Calculated properties

At the DFT (r2SCAN) level, S on O's site in PbZrO3 (Pbam) (on the 4f site with 2 Zr neighbours at a mean 2.05 Å) shows a distance between S and its nearest neighbor O in the +6 charge state of 1.54 Å, an off-centre displacement of the S atom at charge +6 of 2.05 Å, a distance between S and its nearest neighbor Zr in the 0 charge state of 2.45 Å, an off-centre displacement of the S atom at charge 0 of 0.04 Å, a distance between S and its nearest neighbor Zr in the -2 charge state of 2.47 Å and an off-centre displacement of the S atom at charge -2 of 0.18 Å.